DFT results

C7H7IN2O (space group P-1), at 2 GPa by HSE06+D3 => a 5.482 Å, unit-cell parameter b 7.300 Å, c-axis length 9.351 Å, ρ_calc 2.367 g/cm3, avg. NN distance rNN 1.171 Å, avg. 1NN shell distance (O site) 1.255 Å
Al2AsBiH2Rb2 (space group Pm), [010] axis strained uniaxially by -0.8% by r2SCAN meta-GGA => average volume per atom 25.9 Å^3/atom